| Compound | Space group | System | Functional | Remark | Result |
|---|---|---|---|---|---|
| gaseous CF3OCF=CF2⁺ | - | doublet, cation of: perfluoro(methyl vinyl ether) | ωB97X-D3(BJ) | - | least positive Hirshfeld charge on one F atom -0.01 e; most positive Hirshfeld charge on one F atom 0.07 e; least positive Hirshfeld charge on one C atom 0.25 e; most positive Hirshfeld charge on one C atom 0.35 e; Hirshfeld charge on the O atom -0.07 e; lowest Hirshfeld spin population on one F atom 0.00 |
| a-InGaZnO (In:Ga:Zn = 1:3:2) | - | O atom (neighbours Ga at 1.93 Å (which has 5 O), Ga at 1.94 Å (5 O), Zn at 2.04 Å (5 O), In at 2.16 Å (5 O)), defect-free, quenched sample 7 | r2SCAN ΔSCF | not checked against measurements; a learned potential made the glass | core-level O 1s binding-energy shift (relative to its element's mean in the defect-free film) 0.22 eV |
| La₃TiBi₅ | No. 193 | r2SCAN structure | r2SCAN + spin-orbit coupling | without dispersion, so weakly bound layers or chains may lie too far apart | ballistic conductance per area (across the (0001) plane) 0.264 ×10¹⁵ S/m²; ballistic conductance per area (across the (10-10) plane) 0.101 ×10¹⁵ S/m²; ballistic conductance per area (across the (11-20) plane) 0.104 ×10¹⁵ S/m²; ballistic conductance per area (across the (10-11) plane) 0.235 ×10¹⁵ S/m² |
| gaseous BeH2⁺ | - | doublet, in loosely held pieces, cation of: beryllium dihydride | ωB97X-D3(BJ) | - | harmonic wavenumber (mode 1 of 3 in ascending order) 639 cm-1; harmonic wavenumber (mode 2 of 3 in ascending order) 714 cm-1; harmonic wavenumber (mode 3 of 3 in ascending order) 4078 cm-1 |
| one added water molecule (whole or as two hydroxyls) in amorphous In-Zn oxide (In:Zn = 1:3) | - | at a site beside a void where it rests at charge 0 as two hydroxyls, with O bonded to Zn at 1.95 Å, Zn at 2.09 Å, Zn at 2.13 Å, and O bonded to Zn at 2.01 Å, In at 2.19 Å, Zn at 2.46 Å | HSE06 (relaxed in HSE06) | a learned potential made the glass; not checked against measurements, and a related check on crystals missed; one site in one model; includes a lasting rearrangement of the glass | energy as two hydroxyls less that as the whole molecule -0.70 eV |
| wurtzite GaN | No. 186 | substitutional phosphorus on the gallium site, charge +2, no free-carrier scattering, 1e20 defects/cm³ | r2SCAN + T-matrix and Boltzmann transport | this method missed its lab check on dopants that give free carriers | mean phonon-defect scattering rate from the mass change alone (1 THz) 0.014 ns⁻¹; mean phonon-defect scattering rate from the mass change alone (1.5 THz) 0.068 ns⁻¹; mean phonon-defect scattering rate from the mass change alone (2 THz) 0.21 ns⁻¹; mean phonon-defect scattering rate from the mass change alone (3 THz) 1.1 ns⁻¹; mean phonon-defect scattering rate from the mass change alone (4 THz) 4.0 ns⁻¹; mean phonon-defect scattering rate from the mass change alone (6 THz) 32 ns⁻¹ |
| one Sc atom on free-standing monolayer h-BN with a four-atom hole (one N and its three neighbours) | - | at the transition state for passing through | r2SCAN+rVV10 | - | deformation energy of the sheet 1.14 eV |
| alpha-Al₂O₃ | No. 167 | substitutional copper on the aluminum site, charge 0, spin 1, about C3 symmetry, nucleus: Al with 6 O at 1.86 to 1.97 Å, 2.79 Å from the atom with the most spin, mean of 3 alike | PBEsol on HSE06 geometries | the isotropic part lacks core polarization | isotropic ²⁷Al hyperfine coupling a -4.11 MHz; axial ²⁷Al hyperfine coupling b (A∥ = a + 2b) 0.53 MHz |
| gaseous InMe2(OMe) | - | - | PBE0-D3(BJ) | - | In-C distance (centre to ligand) 2.136 Å; In-O distance (centre to ligand) 2.006 Å; intrinsic atomic orbital charge on the central In 1.11 e; Bader charge on the central In 1.39 e |
| CH₂OH(ads) → CHOH(ads) + H(ads) on RhAl(110) with mixed Al/Rh termination | - | - | harmonic transition-state theory on rev-vdW-DF2 | this method missed its lab check on barriers | log10 of the forward rate constant in s⁻¹ (200 °C) 7.1; log10 of the forward rate constant in s⁻¹ (300 °C) 8.1; log10 of the forward rate constant in s⁻¹ (400 °C) 8.8; log10 of the backward rate constant in s⁻¹ (300 °C, per site at unit coverages) 7.8 |
| amorphous InGaZnO₄ | - | In atom (bonded to 5 O and 1 H; to 5 O without the defect; 1.92 Å from the defect) at an O vacancy holding one H (charge +1; as H on metal; the missing O was bonded to 1 In, 1 Ga and 1 Zn; nearest metals In at 1.9 Å, Ga at 2.3 Å, Zn at 2.4 Å, In at 2.8 Å and In at 3.4 Å) | LAK on r2SCAN geometries | such values missed their lab check, which had only other elements; a learned potential made the glass | quadrupole coupling C_Q of ¹¹⁵In -76 MHz |
| gas-phase dissociative electron attachment e⁻ + AlCpCl → AlCp + Cl⁻ | - | - | CCSD(T)//ωB97X-D3(BJ) | not checked against measurements | thermochemical threshold energy at 0 K -0.82 eV |
| α-quartz SiO₂ | No. 154 | silicon vacancy defect, charge -1, spin 1/2, about C1 symmetry, nucleus: O with 1 O at 1.44 Å and 1 Si at 1.64 Å, 2.62 Å from the atom with the most spin | HSE06 | this charge is never the stable one | principal ¹⁷O hyperfine value (smallest in size) -11.0 MHz; principal ¹⁷O hyperfine value (middle in size) -11.3 MHz; principal ¹⁷O hyperfine value (largest in size) -36.1 MHz; core-polarization part of the isotropic ¹⁷O hyperfine coupling 6.60 MHz |
| the gas-phase abstraction Ru(dmbd)(CO)3 + H → Ru(CH3C(CH2)C(CH2)CH2)(CO)3 + H2 | - | dmbd: 2,3-dimethylbutadiene | transition-state theory with Eckart tunneling on ωB97M-V//ωB97X-D3(BJ) | not checked against measurements | log10 of the reaction probability per collision (100 °C, high-pressure limit) -6.6; log10 of the reaction probability per collision (200 °C, high-pressure limit) -5.8; log10 of the reaction probability per collision (300 °C, high-pressure limit) -5.2; log10 of the reaction probability per collision (400 °C, high-pressure limit) -4.7 |
| TiSi₂ | No. 70 | freestanding 0.64-nm-thick (001)-oriented thin film, with a the shortest axis and c the longest, 3 atomic layers, with 5.1 O atoms/nm² adsorbed in an ordered layer on the top face, 300 K, current along [100] | RPBE on rescaled r2SCAN geometries | not checked against measurements | ballistic conductance per width 2.87 G₀/nm; ballistic conductance per cross-sectional area 0.344 ×10¹⁵ S/m²; ratio to the bulk's ballistic conductance per area 0.520; ratio to the bulk's conductivity (at the same constant relaxation time) 0.230; ratio to the clean film's ballistic conductance (along the same crystal direction) 0.554 |
| fourth intermediate in the aqueous cleavage of the Ta-O bond of TaO(OH)2-OTaO(OH)2 (a cluster model of Ta2O5) by two HF | - | 3 further explicit waters, etchant at 1 mol/L, its parts already together, a path on which the metal first binds the new group; at this point: with the bond whole and a new group other than water on the metal | B3LYP-D4/C-PCM | - | Ta-O distance (bond to the leaving group) 2.128 Å |
| strontium-doped ZrO₂ in the polar Pca2_1 phase, Sr on 3.12% of cation sites with compensating V_O on 1.56% of O sites | - | (001) film at +1% biaxial strain, one quasi-random Zr31SrO63 cell | r2SCAN+rVV10 | - | effective coordination number of Sr 6.3; mean bond length of Sr 2.453 Å; effective coordination number of Zr 6.6; mean bond length of Zr 2.149 Å; effective coordination number of O 3.3; mean bond length of O 2.151 Å |
| a-Si₄O₅N₂ | - | reaction Si-N + HF → Si-F + H-N of one molecule with one Si-N bond, at one 1.73 Å bond picked as typical, with the attacked Si bonded to 2 O and 2 N, and the leaving N to 3 Si at angles of 131° and 131° to the bond | r2SCAN on r2SCAN+rVV10 geometries | barely checked against measurements; a learned potential made the glass; probably about 0.2 eV too low, to judge by coupled cluster on molecules; the highest of 2 saddles; the attacked bond doesn't fully break; a higher saddle may lie on the way | transition-state energy (relative to the free gas and the empty glass) 0.91 eV; activation barrier (from the molecule's lowest state beside the bond) 1.29 eV |
| a free-standing (101) film of 6 cation layers cut from tetragonal (P42/nmc) ZrO2 | - | indexed on a 3.6 × 3.6 × 5.2 Å cell, bare, doped with 1 Ti for Zr per 45 Å² cell, dopants in the middle layers | r2SCAN on r2SCAN+rVV10 geometries | not checked against measurements | solution energy (taking up rutile TiO2 and giving off monoclinic ZrO2) 0.275 eV per Ti; magnitude of the change on doping in the vacuum-level step 0.02 eV |
| Si(100)-(2×1):Cl with one Cl on each dimer atom | - | etch step Cl2(g) → Cl (held as an anion, near the surface but with no covalent bond to it) + Cl (on the site's own Si and its neighbour Ge), with the surface's Si-Ge (the named bond) parted (the first reaction of Cl2 near the Si-Ge dimer bond of (*Ge)2(*GeCl)SiCl; Ge in place of three of the site's Si neighbours), 1.18 nm² cell | RPBE//r2SCAN+rVV10 | not checked against measurements | adsorption energy before reaction (negative if bound) 0.12 eV; reaction energy (from the separated reactants to the product) 0.85 eV |
| clean Ru(0001) surface | - | inhibitor layer of hexafluoroacetylacetone (enol) (bound by Hhfac → C5HO2F6* + ½ H2), 1.57 nm² cell, 0.6 molecules per nm² | r2SCAN+rVV10 | - | work function 5.33 eV |
| dissociative attachment of a free electron to an isolated CuS molecule producing Cu and S⁻ | - | - | PBE0-D3(BJ)//ωB97X-D3(BJ) | not checked against measurements | thermochemical threshold energy at 0 K 0.81 eV |
| C2 adsorbed on Al-terminated γ-TiAl(110) | - | - | r2SCAN+rVV10//rev-vdW-DF2 | the same calculation in rev-vdW-DF2 missed its lab check; the slab's lower magnetic state isn't used | formation energy (against CH4(g) and H2(g)) 3.24 eV |
| Cl atom elimination from PCl₂(SH) upon gas-phase electron capture to leave the PCl(SH)⁻ anion | - | - | CCSD(T)//ωB97X-D3(BJ) | not checked against measurements | thermochemical threshold energy at 0 K 1.43 eV |